Calculated properties

formula; space group; case; method; remark; ΔE_overall per atom removed [eV]
BaF2 (111) surface; -; reaction Ba* + 2 F* + Ga(NMe2)3(g) → Ba vacancy + BaF(NMe2)(g) + GaF(NMe2)2(g) at a top Ba atom (originally bonded to 7 F), periodic surface cell, 1.48 nm² in area; RPBE//r2SCAN+rVV10; r2SCAN+rVV10 missed its lab check on which materials etch; 5.08
sixfold-coordinated site on the α-AlF3 (01-12) surface; -; reaction Al* + 3 F* + 2 Sn(acac)2(g) → Al vacancy + AlF(acac)2(g) + 2 SnF(acac)(g) at a top Al atom (originally bonded to 6 F), periodic surface cell, 1.92 nm² in area; RPBE//r2SCAN+rVV10; r2SCAN+rVV10 missed its lab check on which materials etch; 1.67
bulk Ni; Fm-3m; etch reaction Ni(s) + 2 Htfac(g) → Ni(tfac)2(g) + H2(g) (tfac = trifluoroacetylacetonate); rev-vdW-DF2//r2SCAN+rVV10; "only r2SCAN+rVV10 has a lab check's verdict; another spin state is close in energy"; 0.50
CoCl2 (bulk); R-3m; etch reaction CoCl2(s) + Hdmae(g) → CoCl(dmae)(g) + HCl(g) (dmae = 2-dimethylaminoethoxide); r2SCAN+rVV10; its electronic state is in doubt; 2.17
(110) face of alpha-PdCl2; -; reaction Pd* + 2 Cl* + 2 HNMe2(g) → Pd vacancy + Pd(NMe2)2(g) + 2 HCl(g) at a top Pd atom (originally bonded to 4 Cl), periodic surface cell, 1.55 nm² in area; RPBE//r2SCAN+rVV10; r2SCAN+rVV10 missed its lab check on which materials etch; 3.08
(100) face of β-ZrF4; -; reaction Zr* + 4 F* + H2O(g) → Zr vacancy + ZrF3(OH)(g) + HF(g) at a top Zr atom (originally bonded to 6 F), periodic surface cell, 1.54 nm² in area; RPBE//r2SCAN+rVV10; r2SCAN+rVV10 missed its lab check on which materials etch; 1.21
bulk HfF4; C2/c; etch reaction HfF4(s) + Hdmae(g) → HfF3(dmae)(g) + HF(g) (dmae = 2-dimethylaminoethoxide); HSE06-D3(BJ)//r2SCAN+rVV10; only r2SCAN+rVV10 has a lab check's verdict; 2.09
amorphous form of HfOF2; -; reaction Hf* + 4 F* + 2 SiI4(g) → Hf vacancy + HfF2I2(g) + 2 SiFI3(g) at a top Hf atom (originally bonded to 6 F), periodic surface cell, 1.39 nm² in area; RPBE//r2SCAN+rVV10; "r2SCAN+rVV10 missed its lab check on which materials etch; one site of one small amorphous model"; 0.52
(111) face of β-PbF2; -; reaction Pb* + 2 F* + 2 HI(g) → Pb vacancy + PbI2(g) + 2 HF(g) at a top Pb atom (originally bonded to 7 F), periodic surface cell, 1.35 nm² in area; RPBE//r2SCAN+rVV10; "r2SCAN+rVV10 missed its lab check on which materials etch; may include a rearrangement of the surface; the vacancy's form may be peculiar to r2SCAN+rVV10"; 1.64
HfF4(100) with one added HfF4 unit; -; reaction Hf* + 4 F* + 2 HI(g) → HfF2I2(g) + 2 HF(g) at the added Hf atom (originally bonded to 6 F), periodic surface cell, 1.52 nm² in area; HSE06-D3(BJ)//r2SCAN+rVV10; r2SCAN+rVV10 missed its lab check on which materials etch; 2.14
SnF4 (001) surface; -; reaction Sn* + 4 F* + 2 SiH4(g) → Sn vacancy + SnH2F2(g) + 2 SiH3F(g) at a top Sn atom (originally bonded to 6 F), periodic surface cell, 1.65 nm² in area; RPBE//r2SCAN+rVV10; r2SCAN+rVV10 missed its lab check on which materials etch; -0.12
bare MgO(100) surface; -; reaction Mg* + 2 HCl(g) + 2 CH3CN(g) → Mg vacancy holding 2 H + MgCl2(CH3CN)2(g) at a top Mg atom (originally bonded to 5 O), periodic surface cell, 1.41 nm² in area; r2SCAN+rVV10; not checked against measurements; -0.92